silicon (Si), C interstitial defect, charge 0, C2v symmetry | r²SCAN | minimum C-Si bond distance at the defect in the 64-site cell with one k-point 1.734 Å | total spin moment m_spin 0 μ_B